Computed values

## clean GaAs(001)-c(4×4)β, strained by −3.0% in its plane, neutral Zn atom on Ga's site, A = 1.20 nm² per surface cell
RPBE//r²SCAN+rVV10 results
remark: r2SCAN+rVV10 missed its lab check
segregation energy E(atomic layer 3) − E(atomic layer 9): 0.06 eV
ΔE(9→5) for segregation between atomic layers (negative if favourable): -0.01 eV
ΔE(9→7) for segregation between atomic layers (negative if favourable): -0.02 eV